First-principles data

The (112̄0) surface of Al₄Cu₃ (space group R3̄m) (thickness t = 5.6 Å) was studied in r²SCAN, where its surface energy γ equals 1.23 J m⁻².